AgLi₂AsO₄ (I4̄2m, no. 121); r²SCAN shifted to the HSE06 gap; onset of direct absorption at 1 per μm: 4.13 eV; computed onset above band gap: 0.97 eV; onset of direct absorption at 10 per μm: 5.83 eV; direct absorption at 589 nm: 0.00 per μm; efficiency of an ideal solar cell 0.5 μm thick by direct absorption: 0.0 %
C₂₆H₃₆N₂O₄ (P1̄, no. 2); r²SCAN+rVV10; hole mass (at 3° from a): 2.8 m_e; hole mass (at 5° from the normal to the ac plane): 26 m_e